α-cristobalite SiO2(101), θ(F) = 4.9 nm⁻², ligand transfer F* + HI → I* + HF, which hands I to a top Si atom (originally bonded to 3 O and 1 F), 1.63 nm² supercell / transition-state theory on ωB97M-V//r²SCAN+rVV10 (remark: r2SCAN+rVV10 missed its lab check on barriers) / log10 r (r in s⁻¹ per free site) from the gas phase at 1 Torr, 150 °C: -19.8 / log10 r (r in s⁻¹ per free site) from the gas phase at 1 Torr, 250 °C: -15.5 / log10 r (r in s⁻¹ per free site) from the gas phase at 1 Torr, 350 °C: -12.6 / lg(k/s⁻¹) at 150 °C, reactant already adsorbed: -13.1 / lg(k/s⁻¹) at 250 °C, reactant already adsorbed: -8.4 / lg(k/s⁻¹) at 350 °C, reactant already adsorbed: -5.2
amorphous phase of InGaZnO4 (3 K/ps quench), O atom (bonded to 2 In, 1 Ga and 1 Zn; 3.24 Å from the defect) at an O vacancy holding one H (charge +1; as H on metal; the missing O was bonded to 3 In; nearest metals In at 1.9 Å, In at 2.2 Å, In at 2.3 Å, Ga at 2.9 Å and Ga at 3.5 Å) / LAK on r²SCAN geometries (remark: such values missed their lab check; a learned potential made the glass; the sign means little, as η is near 1) / C_Q(¹⁷O): 1.57 MHz
conversion of adsorbed CHCHCCHCHO and adsorbed oxygen into adsorbed CCHCCHCHO and adsorbed OH on Ru(0001) / optB88-vdW//rev-vdW-DF2 (remark: the same calculation in rev-vdW-DF2 missed its lab check) / activation energy relative to the separately adsorbed reactants: 1.47 eV
dissociative electron attachment to gas-phase GeCl(OH)3 forming OH⁻ and GeCl(OH)2 / CCSD(T)//ωB97X-D3(BJ) (remark: not checked against measurements) / thermodynamic threshold energy at 0 K: 2.70 eV
non-crystalline In–Ga–Zn oxide with [In]:[Ga]:[Zn] = 1:4:1, O atom (bonded to 2 In and 1 Ga at 1.84 to 2.24 Å), quenched structure 1, no defects / r2SCAN meta-GGA (remark: such values missed their lab check; a learned potential made the glass) / C_Q(¹⁷O): 5.40 MHz / quadrupolar asymmetry parameter ηQ: 0.72
Mo (molybdenum) (Im-3m), uniaxial tension along [111] superimposed on a constant hydrostatic pressure of 4 GPa, other stress components relaxed, stress and strain relative to the hydrostatic state / GGA-PBEsol / true stress at 1% elongation: 2.96 GPa / true stress at 2.5% elongation: 6.92 GPa / true stress at 5% elongation: 12.4 GPa / true stress at 7.5% elongation: 17.2 GPa / true stress at 10% elongation: 21.4 GPa / true stress at 12.5% elongation: 24.4 GPa
gas-phase reaction W(OtBu)6 + H2O → W(OH)(OtBu)5 + tBuOH / transition-state theory on ωB97M-V//PBE0-D3(BJ) (remark: not checked against measurements; the barrier from the reactants' complex may be much higher) / log10 k_eff (s⁻¹) per molecule at 100 Pa co-reactant pressure and 200 °C: -16.5 / log10 k_eff (s⁻¹) per molecule at 100 Pa co-reactant pressure and 300 °C: -13.4 / log10 k_eff (s⁻¹) per molecule at 100 Pa co-reactant pressure and 400 °C: -11.3
the aqueous cleavage of the Si-O bond of Si(NH2)2(OH)-OSiH3 (a cluster model of silicon oxynitride) by acid hydrolysis with H3O⁺, 3 further explicit waters, etchant at 1 mol/L, associative path / r²SCAN-D4/SMD//B3LYP-D4 (remark: this method missed its lab check) / ΔGRC relative to isolated reactants (T = 25 °C): -15.2 kJ mol⁻¹ / first transition-state free energy referenced to the reactants at infinite separation (silicon–oxygen bond formation, 25 °C): 5.0 kJ mol⁻¹ / Gibbs free energy of the first intermediate (adduct) relative to the separated reactants at 25 °C: -17.0 kJ mol⁻¹ / second-intermediate free energy referenced to the free reactants (adduct, 25 °C): -8.5 kJ mol⁻¹ / G_rel of the 3rd TS (2 H transfers, T = 25 °C, separated reactants as reference): -14.5 kJ mol⁻¹ / G_rel of the 3rd intermediate (adduct, T = 25 °C, zero at isolated reactants): -75.0 kJ mol⁻¹
Si(001)-(2×1) with SB steps lacking rebonded edge atoms and H passivation away from the reaction site, reaction Si2H6(g) → SiH3* + SiH3* (dissociative adsorption) at two neighbouring atoms of a step's edge (bare Si and bare Si), 4.73 nm² supercell / RPBE//r²SCAN+rVV10 (remark: r2SCAN+rVV10 missed its lab check on barriers; a spin crossing wasn't calculated; its electronic state is in doubt) / barrier height referenced to the adsorbed state: 0.80 eV / transition-state energy relative to the separated reactants: 1.25 eV / reverse barrier: 2.69 eV / Ea,overall (largest energy increase from any state to a later one): 1.25 eV
baddeleyite-type hafnium oxide, Sn atom occupying a Hf lattice site, charge -2, atom: Sn with 7 O at 2.14 to 2.60 Å, part of the defect / r²SCAN ΔSCF (remark: such values missed their lab check, which had only other elements) / Sn 3d core-level binding energy shift relative to substitutional Sn on the Hf site in charge state 0: -2.40 eV / initial-state Sn 3d binding-energy shift with respect to the Sn_Hf defect with charge 0: -2.23 eV / Sn 3d XPS shift due to final-state effects (referenced to tin substituting for hafnium in the 0 charge state): -0.17 eV
CN adlayer/TiSi(210) (Si-terminated, b < c < a), supercell area of 0.97 nm² / rev-vdW-DF2 (remark: not checked against measurements; at best metastable in rev-vdW-DF2; a forced packing, past saturation) / ΔEf per adsorbate at θ = 13.3 nm⁻² (ref. CH4(g), NH3(g), H2(g)): 3.31 eV
bare NiAl(110), reaction RuCp2 → Ru(C5H5)* + C5H5* (RuCp2 = bis(cyclopentadienyl)ruthenium), 0.92 nm² cell / rev-vdW-DF2//r²SCAN+rVV10 (remark: not checked against measurements; other bonds change too) / E(adsorbed products) − E(separated reactants), with the surface annealed: -0.55 eV
wurtzite-phase AlN, coherently strained (0001) film, +2% biaxial, one polarization domain / r2SCAN meta-GGA (remark: not checked against measurements) / elastic constant C11: 369 GPa / elastic constant C12: 108 GPa / elastic constant C13: 103 GPa / elastic constant C33: 325 GPa / elastic constant C44: 130 GPa
clean TiN(100), reaction ZrCl4 → ZrCl3* + Cl* at a full inhibitor layer of butanethiol (bound by BuSH → C4H9S* + ½ H2; 5.6 per nm²), less one molecule per cell,, surface cell area 1.78 nm² / optB88-vdW//r²SCAN+rVV10 (remark: not checked against measurements; other bonds change too; the inhibitors move aside, over an unknown barrier; the reference layer relaxed to a lower form) / energy of the adsorbed products relative to the separated reactants: -0.54 eV
gaseous PtI, name: platinum monoiodide / binary-encounter-Bethe (BEB) theory on Hartree-Fock orbitals with an ωB97M-V threshold (remark: not checked against measurements; its ionization threshold is unsure; Hartree-Fock's electronic state may differ from DFT's) / Maxwellian-averaged ionization rate coefficient at an electron temperature of 2 eV: 8.9e-16 m³/s / Maxwellian-averaged ionization rate coefficient at an electron temperature of 3 eV: 5.5e-15 m³/s / Maxwellian-averaged ionization rate coefficient at an electron temperature of 5 eV: 2.7e-14 m³/s / Maxwellian-averaged ionization rate coefficient at an electron temperature of 10 eV: 1.1e-13 m³/s
amorphous Si3N4, surface groups: 4.3 NH2/nm² + 4.3 NH/nm², reaction [C2H3O2]* + Hf(OiPr)4 → OiPr* + [C2H3O2]Hf(OiPr)3 (Hf(OiPr)4 = tetraisopropoxohafnium) at a full inhibitor layer of acetic acid (bound by AcOH + NH2* → C2H3O2* + NH3; 4.3 per nm²), 1.16 nm² surface unit cell, gas-phase pressure of 10 Pa / transition-state theory on HSE06-D3(BJ)//r²SCAN+rVV10 (remark: not checked against measurements; crowded by its periodic images; its edge-sharing tetrahedra may be unusually reactive; one patch of a glass that a learned potential made; the slab has a lower form; with estimated vibrations) / log10[k(250 °C)/s⁻¹] for the adsorbed precursor state reacting: -11.7